Computed values

Task: estimate the LAK result for TiTaN2 (space group P-6m2) (at 2 GPa).
Answer: electronic density of states near the Fermi level (within about 0.2 eV) 0.432 states/eV per atom and mean Fermi speed 3.853 10⁵ m/s

Q: What does PBEsol give for In₃Al₂AsSb₄ (space group R3m, rhombohedral) (remark: doubtful)?
A: The electronic density of states near the Fermi level (within about 0.2 eV) is 0.030 states/eV per atom.